Simulation summary

formula & symmetry & case & method & result \\
\hline
Ti4GaC3 & P63/mmc & Nb substituting for Ti (3-fold site), 3.12% Nb & r2SCAN+SOC & density of states N(E) averaged over approximately E$_{F}$ ± 0.4 eV 0.248 states/eV per atom \\
InGa$_{5}$Al$_{2}$N$_{8}$ & P3m1, trigonal & neutral native Al interstitial, 48-atom simulation cell, with respect to the elemental phases & r2SCAN+D4 & ΔE$_{f}$ 5.51 eV \\
ScTiCo4Ga6 & Amm2 & - & MACE-MPA-0 (machine-learned potential) & arithmetic mean of the Voigt and Reuss shear moduli 31.45 GPa; Young's modulus (Voigt–Reuss–Hill average) 85.77 GPa; Γ-point frequency of the computational cell's topmost phonon branch 262.3 1/cm; mixing enthalpy with respect to Cmcm ScCo$_{2}$Ga$_{3}$ and Cmcm TiCo$_{2}$Ga$_{3}$ 8.878 meV/atom; Poisson's ratio (Voigt–Reuss–Hill average) 0.364; polycrystalline longitudinal sound velocity 4.513 km s⁻¹ \\
CoNi & I4$_{1}$/amd, tetragonal & Ir substitutional on Co, sublattice concentration 1/16 & DFT (r2SCAN) & a-axis length 3.574 Å; unit cell dimension c 6.751 Å; average distance from the dopant site to its 12 nearest neighbors 2.518 Å; volume change per atom 1.444 % \\